rhombohedral Mg1 P3 (R-3m, #166) | PET-MAD-S 1.6 (machine-learned potential) | average volume per atom 19.7 Å3/atom
Ti2TaSb (P4/mmm), on the lattice of Ti2TaBi | r²SCAN | average DOS within approximately ±0.2 eV of the Fermi level 0.747 states/eV per atom | Fermi-surface average of v_F 3.326 10⁵ m/s
tetragonal ordered W0.5Mo0.5Rh (P4/mmm, #123) | PBEsol | ρ(300 K) 6.8 μΩ-cm
tetragonal Ag1 Sc2 Zr2 (I4/mmm, #139) | HSE06 | average DOS within approximately ±0.2 eV of the Fermi level 1.032 states/eV per atom
tetragonal Ag2 Cu2 Te4 Ti1 (I-42m, #121), biaxial ε_∥ = +1.5%, (001) plane | r2SCAN0 | calculated lowest direct band-gap energy E_dir 2.609 eV | elastic strain energy 2.123 meV/atom | mean biaxial stress (tension positive) 0.833 GPa
Ta3TiV2Cu2 (Pmm2) | rev-vdW-DF2+SOC | net spin moment 0.12 μ_B/atom
triclinic Cd1 Ga4 O10 Pb3 (P1, #1) | r²SCAN | Debye temperature (elastic) 269.2 K
monoclinic Se6 Sn2 Ti1 (C2/m, #12), uniaxially strained by -2.4% along [010] | r2SCAN+rVV10 | average DOS within approximately ±0.2 eV of the Fermi level 0.158 states/eV per atom
RbKSeS (P3m1) | PBEsol (remark: without LO-TO splitting) | highest optical phonon frequency at Γ 351 cm^-1
cubic Ag7 In1 (Fm-3m, #225) | LDA (VWN) | average DOS within approximately ±0.2 eV of the Fermi level 0.210 states/eV per atom
tetragonal Ag1 Al2 Zr1 (P4/mmm, #123) | SCAN | average DOS within approximately ±0.2 eV of the Fermi level 0.380 states/eV per atom | Fermi-surface average of v_F 6.036 10⁵ m/s
monoclinic Li2 Pb2 S3 (C2/m, #12) | PET-OMAD-S (machine-learned potential) | incompressibility 27 GPa
tetragonal Be1 Cu2 Ge1 Se4 (I-42m, #121) | PBEsol | average DOS within approximately ±0.4 eV of the Fermi level 0.188 states/eV per atom | G_VRH 32.35 GPa | E_VRH 84.52 GPa | elastic stiffness constant C11 98.53 GPa | elastic stiffness constant C12 57.00 GPa | elastic stiffness constant C13 59.84 GPa
rhombohedral Ge4 Pb3 S3 Se4 (R3m, #160) | PBE0-1/3+SOC (remark: doubtful: it relaxed to a cell whose proportions differ from the given one's by over 8%) | average volume per atom 25.0 Å3/atom
orthorhombic H2 I1 Rb1 (Pmmn, #59) | r2SCAN+D3(BJ) | effective mass of electrons 1.04 m_0
rhombohedral Al3 Sr2 Zn1 (R-3m, #166) | PBEsol | c-axis resistivity scaling figure of merit (ρ_0λ) 14.06 10⁻¹⁶ Ω m² | polycrystalline Poisson's ratio ν (Hill average) 0.201 | polycrystalline longitudinal elastic wave velocity v_l 5.021 km s⁻¹ | S-wave velocity of the polycrystalline material 3.073 km s⁻¹ | Debye temperature (elastic) 357.8 K
CoCu8 (I4/mmm) | r²SCAN | average DOS within approximately ±0.2 eV of the Fermi level 0.325 states/eV per atom | spin polarization ratio near the Fermi energy -9.84 % | largest atomic spin magnetic moment 1.848 μB
orthorhombic Ni2 Pt1 Ti1 (Cmcm, #63) | r²SCAN | average DOS within approximately ±0.2 eV of the Fermi level 0.279 states/eV per atom
hexagonal Be1 Li1 P1 (P63/mmc, #194) | r²SCAN | effective mass of electrons 0.31 m_0
tetragonal Co1 Fe2 Zn1 (P4mm, #99) | PBEsol | average DOS within approximately ±0.2 eV of the Fermi level 0.949 states/eV per atom | Fermi-surface average of v_F 1.976 10⁵ m/s | spin polarization ratio near the Fermi energy -54.77 % | G_VRH 57.05 GPa | E_VRH 154.4 GPa | elastic stiffness constant C11 184.7 GPa
rhombohedral Pb1 S2 Sr1 (R-3m, #166) | DSH | calculated lowest direct band-gap energy E_dir 2.708 eV
trigonal Al1 B2 N3 (P3m1, #156), under 4.5 GPa | r²SCAN | calculated band gap 3.65 eV
rhombohedral Br3 In1 Tl1 (R3, #146) | PBEsol | orientationally averaged effective hole mass (harmonic average) 0.910 m_0 | G_VRH 4.33 GPa | E_VRH 11.97 GPa | elastic stiffness constant C11 25.46 GPa | elastic stiffness constant C12 18.33 GPa | elastic stiffness constant C13 14.90 GPa
monoclinic Cd3 Hg1 Se6 Zn2 (Cm, #8) | HSE06 | average nearest-neighbor distance around Se (CN = 4) 2.600 Å